compound & space group & theory & V/N [Å3/atom] \\
\hline
Sc(CN$_2$)Br & No. 51 & r2SCAN & 18 \\
TiTa$_3$C$_4$ & No. 221 & r2SCAN & 11 \\